{"compound": "BaLu2PdO5", "space_group": "Pnma", "method": "DFT (r2SCAN)", "volume [Å³ per atom]": 13.8}
{"compound": "In7Se2S7", "space_group": "C2/m, no. 12", "method": "r2SCAN+rVV10", "volume [Å³ per atom]": 22.8}
{"compound": "DyNiSi", "space_group": "Pnma, no. 62", "method": "DFT (r2SCAN)", "volume [Å³ per atom]": 16.8}
{"compound": "Be2GeO4", "space_group": "Pnma, no. 62", "method": "DFT (r2SCAN)", "volume [Å³ per atom]": 9.3}
{"compound": "Ti3B2C2", "space_group": "R-3m", "method": "DFT (r2SCAN)", "volume [Å³ per atom]": 9.5}
{"compound": "ScMoReC3", "space_group": "P6_3mc, no. 186", "method": "DFT (r2SCAN)", "volume [Å³ per atom]": 10.6}
{"compound": "LaMgMnH6", "space_group": "F-43m, no. 216", "method": "hybrid DFT (HSE06)", "volume [Å³ per atom]": 9.2}
{"compound": "Ta4N5", "space_group": "I4/m, no. 87", "method": "DFT (r2SCAN)", "volume [Å³ per atom]": 11.2}